Simulation summary

HSE06 predicts that a defect pair of substitutional S and substitutional Bi in silicon (Si) (lowest-energy configuration for each charge state) has a (0/+1) CTL above the VBM of 1.03 eV, a linear pressure coefficient of ε(+1/0) − E$_{VBM}$ of -5 meV/GPa and a linear pressure coefficient of E$_{CBM}$ − ε(+1/0) of -12 meV/GPa.
r2SCAN+rVV10 gives an I atom (bonded to 3 Pd of the surface; one of 2 alike) of reacted SiH2I2 (split into SiH (on Pd), H (on Pd) and 2 × I (on Pd)) on bare Pd(111) (coverage 0.95 per nm²) (remark: other products may be lower) a distance from I to the nearest surface Pd atom of 2.65 Å, an I-Pd bond length to surface (max) of 2.68 Å and a vertical offset Δz from the highest non-H atom of the pre-adsorption surface of 2.1 Å.
PBE0-D3(BJ)//ωB97X-D3(BJ) predicts that the gas-phase dissociative ionization e⁻ + Cu(acac)(C2Me2) → Cu(C2Me2) + acac⁺ (rearranged) + 2 e⁻ (C2Me2: 2-butyne, acac: acetylacetonato) (remark: not checked against measurements) has a thermochemical reaction threshold ΔE(0 K) of 12.86 eV.
r2SCAN+rVV10 gives a stepped Au(100) surface with a single Nb adatom at a close-packed step (remark: this method missed its lab check on metal adatoms; a lower site may have been missed; one such structure, met by chance) an adsorption energy from the free atom, once it has entered or rearranged the surface of -6.558 eV.